[r2SCAN] As2Sc3Te (P63/mmc): unscreened plasma energy of free electrons = 2.90 eV, least unscreened plasma energy over polarisations = 0.57 eV, lowest plasmon = 17.08 eV, interband onset = 0.60 eV, sunlight absorbed by an opaque piece = 60 %, daylight through a 10 nm film = 43 %